Simulation summary

At the optB88-vdW level, the (110) surface of NbNi2Al (P4/mmm) (17.6 Å film) shows a workfunction of 4.26 eV.
At the rVV10 level, S-site I (I<sub>S</sub>) (next to 3 Nb) in NbMoS<sub>2</sub>Se<sub>2</sub> (Imm2) (dopant: I, 12.5%) shows a near-Fermi-level density of states (DOS, window half-width ≈ 0.4 eV) of 0.320 states/eV per atom.